PdCl5 in P-1
functional: r2SCAN+rVV10 shifted to the HSE06 gap
calculated blueshift of the absorption onset from the bandgap: 0.22 eV
absorption threshold for vertical transitions at α = 10 μm⁻¹: 1.96 eV
direct optical absorption coefficient α at λ = 589 nm: 26 per μm
theoretical maximum power conversion efficiency of a 0.5 μm thick solar cell from direct absorption: 22.4 %